Calculated properties

Compound, Symmetry, Case, Functional, Remark, Result
rhombohedral Nb4Se3, No. 166, cell parameters taken from Bi4Se3, PBEsol, -, average nearest-neighbour interatomic distance 2.622 Å; mean bond length between the Nb site and its 6 nearest neighbours 3.048 Å
orthorhombic BaPbPBr, No. 25, cell parameters taken from BaPbPI, r2SCAN, -, average nearest-neighbour interatomic distance 2.919 Å; mean bond length between the Br site and its 4 nearest neighbours 3.485 Å
rhombohedral Sn2GeSi4, No. 160, "+1% (0001) biaxial strain, out-of-plane dimension fixed", PBE, -, average nearest-neighbour interatomic distance 2.488 Å; smallest first-neighbour distance of tin 2.574 Å; longest Sn–neighbour distance in the first coordination sphere 2.765 Å
orthorhombic HfTiV2O8, No. 44, "+1.6% (001) biaxial strain, out-of-plane dimension fixed", LDA, -, average nearest-neighbour interatomic distance 1.886 Å; longest V–neighbour distance in the first coordination sphere 2.000 Å
monoclinic PtPd2NiSi4, No. 6, "+3% (001) biaxial strain, out-of-plane dimension fixed", PBEsol, -, average nearest-neighbour interatomic distance 2.402 Å; smallest first-neighbour distance of nickel 2.372 Å; longest Ni–neighbour distance in the first coordination sphere 2.559 Å
trigonal Sn5Si3, No. 156, "+1.5% (0001) biaxial strain, out-of-plane dimension fixed", PBEsol, -, average nearest-neighbour interatomic distance 2.606 Å; smallest first-neighbour distance of tin 2.622 Å; longest Sn–neighbour distance in the first coordination sphere 2.843 Å
rhombohedral Li4Ag2ZnSn, No. 160, cell parameters taken from Li4Ag2ZnGe, PBEsol, -, average nearest-neighbour interatomic distance 2.622 Å; mean bond length between the Sn site and its 8 nearest neighbours 2.724 Å
AlSb, -, "ultrathin sheet, uniaxially strained in-plane by -0.75%, normal to a shortest lattice vector", PBEsol, -, average nearest-neighbour interatomic distance 2.789 Å; thickness d from the bottommost to the topmost atom 5.922 Å; smallest first-neighbour distance of aluminum 2.767 Å; longest Al–neighbour distance in the first coordination sphere 2.813 Å; lateral strain ε_lat (in-plane) 1.242 %
monoclinic Pb3SnTi2O9, No. 8, "+1% strain along the [010] axis, no transverse cell relaxation", LDA, -, average nearest-neighbour interatomic distance 2.015 Å; smallest first-neighbour distance of oxygen 1.806 Å; longest O–neighbour distance in the first coordination sphere 2.085 Å
orthorhombic MoGeSi, No. 62, "+2.4% (001) biaxial strain, out-of-plane dimension fixed", PBEsol, -, average nearest-neighbour interatomic distance 2.566 Å; smallest first-neighbour distance of germanium 2.533 Å; longest Ge–neighbour distance in the first coordination sphere 3.028 Å
orthorhombic PtAg3, No. 65, -, LDA, -, average nearest-neighbour interatomic distance 2.792 Å; unit-cell parameter a 5.636 Å; b-axis length 7.805 Å; c-axis length 2.830 Å; mean bond length between the Pt site and its 12 nearest neighbours 2.803 Å
CdBr2, -, "ultrathin sheet, biaxially strained in plane by +1.5%", PBE, -, average nearest-neighbour interatomic distance 2.832 Å; thickness d from the bottommost to the topmost atom 3.076 Å; smallest first-neighbour distance of bromine 2.832 Å; longest Br–neighbour distance in the first coordination sphere 2.832 Å
monoclinic TiSnNbS6, No. 8, cell parameters taken from TiSnNbSe6, PBE+D3(BJ), -, average nearest-neighbour interatomic distance 2.475 Å; mean bond length between the S site and its 3 nearest neighbours 2.536 Å
WReO6, P4/mmm, "+3% uniaxial strain along [001], other dimensions held", PBEsol, -, average nearest-neighbour interatomic distance 1.900 Å; smallest first-neighbour distance of oxygen 1.879 Å; longest O–neighbour distance in the first coordination sphere 1.949 Å
ZrSnSSe3, -, ultrathin sheet, PBE, -, average nearest-neighbour interatomic distance 2.630 Å; thickness d from the bottommost to the topmost atom 3.256 Å; unit-cell parameter a 3.776 Å; b-axis length 6.679 Å; mean bond length between the Zr site and its 6 nearest neighbours 2.699 Å
tetragonal Co2Pd3Si10, No. 139, cell parameters taken from Co2Ni3Si10, r2SCAN, -, average nearest-neighbour interatomic distance 2.279 Å; mean bond length between the Pd site and its 8 nearest neighbours 2.360 Å
rhombohedral CuBiS2, No. 166, cell parameters taken from CuBiSe2, r2SCAN, -, average nearest-neighbour interatomic distance 2.781 Å; mean bond length between the S site and its 6 nearest neighbours 2.823 Å
orthorhombic BaY2MnO5, No. 71, "+1.6% strain along the [100] axis, no transverse cell relaxation", PBEsol, -, average nearest-neighbour interatomic distance 2.213 Å; smallest first-neighbour distance of yttrium 2.217 Å; longest Y–neighbour distance in the first coordination sphere 2.437 Å
Ti4AlN3 MAX phase, -, "+1.6% (0001) biaxial strain, out-of-plane dimension fixed", PBEsol, -, average nearest-neighbour interatomic distance 2.185 Å; smallest first-neighbour distance of titanium 2.067 Å; longest Ti–neighbour distance in the first coordination sphere 2.137 Å
trigonal Te, -, "-1.5% (10-10) biaxial strain, out-of-plane dimension fixed", PBE+D3(BJ), -, average nearest-neighbour interatomic distance 2.907 Å; smallest first-neighbour distance of tellurium 2.906 Å; longest Te–neighbour distance in the first coordination sphere 2.908 Å
VCrCl6, -, ultrathin sheet, PBEsol, "doubtful: the cells may differ in a second way, such as a distortion that only some of them made, so their differences needn't come from the stated change", average nearest-neighbour interatomic distance 2.329 Å; thickness d from the bottommost to the topmost atom 2.665 Å; smallest first-neighbour distance of chlorine 2.326 Å; longest Cl–neighbour distance in the first coordination sphere 2.350 Å
NaLiMn3O6, C2, "+3% uniaxial strain along [100], other dimensions held", PBEsol, -, average nearest-neighbour interatomic distance 1.956 Å; smallest first-neighbour distance of manganese 1.878 Å; longest Mn–neighbour distance in the first coordination sphere 2.246 Å
TaNb2C3, Immm, "-2.25% uniaxial strain along [001], other dimensions held", r2SCAN, -, average nearest-neighbour interatomic distance 2.209 Å; smallest first-neighbour distance of tantalum 2.199 Å; longest Ta–neighbour distance in the first coordination sphere 2.239 Å
rhombohedral CoAl5, No. 167, cell parameters taken from MoAl5, PBEsol, -, average nearest-neighbour interatomic distance 2.714 Å; mean bond length between the Co site and its 12 nearest neighbours 2.769 Å